Computed values

Sc2InS4 [C2, no. 5]
functional: r2SCAN
computed minimum direct energy gap: 2.09 eV